DFT results

Calculations on triclinic HfTi₇O₁₆ (P1, triclinic) (+2% uniaxial strain parallel to [001]) with GFN1-xTB (tight binding) yield a hole conductivity effective mass (directional harmonic mean) of 2.668 m0, a ΔE vs. the undeformed cell of 1.983 meV per atom and an applied uniaxial stress (σ > 0 for tension) of 3.256 GPa.
Calculations on monoclinic C₁₀H₄N₄S₄ (P2₁/c, monoclinic) with rVV10 (remark: doubtful) yield a hole conductivity effective mass (directional harmonic mean) of 1.172 m0.